First-principles data

r2SCAN meta-GGA run on Co2Fe2Ge [No. 166], (10-11) slab, terminated by a half layer of Ge over Fe finished: direction-averaged surface stress (tensile positive) = 2.8 N/m
r2SCAN meta-GGA run on Al8CeCr4 [No. 139], (110) slab, terminated by a half layer of Cr over 2 Al finished: direction-averaged surface stress (tensile positive) = 1.0 N/m
r2SCAN meta-GGA run on wurtzite-derived MoN4Zn3, (110) slab, terminated by Zn over N and Zn finished: direction-averaged surface stress (tensile positive) = -1.3 N/m
r2SCAN+U run on delafossite CoO2Pt, (10-11) slab, terminated by a half layer of Co over O finished: direction-averaged surface stress (tensile positive) = 0.6 N/m
r2SCAN meta-GGA run on Ge2NiSr [No. 63], (110) slab, terminated by Sr over Ge finished: direction-averaged surface stress (tensile positive) = 1.2 N/m
r2SCAN meta-GGA run on P2SeY3 [No. 164], (10-10) slab, terminated by Y (out of YP) over P (out of YP) and YSe finished: direction-averaged surface stress (tensile positive) = 0.2 N/m
r2SCAN+rVV10 run on InLa3Te6 [No. 36], (010) slab, terminated by 2 Te over Te finished: direction-averaged surface stress (tensile positive) = 0.8 N/m
r2SCAN+rVV10 run on BiIn2LaSe4 [No. 10], (001) slab, terminated by a half layer of In over 2 Se finished: direction-averaged surface stress (tensile positive) = 0.2 N/m
r2SCAN+U run on AgFeO8S2 [No. 12], (101) slab, terminated by O over O and 2 O finished: direction-averaged surface stress (tensile positive) = 1.2 N/m
r2SCAN meta-GGA run on Ca2O2S2Sn [No. 12], (20-1) slab, terminated by Ca over O finished: direction-averaged surface stress (tensile positive) = -0.2 N/m
r2SCAN+rVV10 run on TaS3 [C2/m], (20-1) surface, ending in S over S and Ta finished: direction-averaged surface stress (tensile positive) = 0.5 N/m
r2SCAN meta-GGA run on AlCo2Si2 [No. 164], (01-11) slab, terminated by Si over Co finished: direction-averaged surface stress (tensile positive) = 1.4 N/m
r2SCAN meta-GGA run on Mn5Si3-type Si3Y5, (0001) slab, terminated by a half layer of Y over Y3Si3 finished: direction-averaged surface stress (tensile positive) = 0.0 N/m
r2SCAN+rVV10 run on In2P4Sr3 [No. 58], (010) slab, terminated by Sr over P finished: direction-averaged surface stress (tensile positive) = 0.2 N/m
r2SCAN meta-GGA run on KP3Si2 [No. 15], (11-1) slab, terminated by 2 P over Si and 2 P finished: direction-averaged surface stress (tensile positive) = 1.0 N/m
r2SCAN meta-GGA run on B6Cr2Th [No. 71], (100) slab, terminated by B6Cr2Th over B6Cr2Th finished: direction-averaged surface stress (tensile positive) = 3.5 N/m